Calculated properties

Compound, Case, Theory, Smaller of the two nitrogen normal-mode frequencies transverse to the reaction path with the host immobilized [cm⁻¹], Vibrational wavenumber of N in the frozen host (upper of two modes normal to the path) [cm⁻¹]
TS for N hopping inward at the stepped Rh(211) face, "1.4 × 10¹⁴ N atoms/cm², between the preferred subsurface site in the top 2.15 Å and the preferred site 2.15–4.3 Å deep", rev-vdW-DF2, 625, 750